DFT results

P42/nmc tetragonal modification of HfO₂, epitaxially strained to the (111) plane of the polar phase at +1% biaxial strain, in its own lowest-energy orientation; r2SCAN+rVV10; Q_Bader(Hf), mean 2.74 e; Q_Bader(O), mean -1.37 e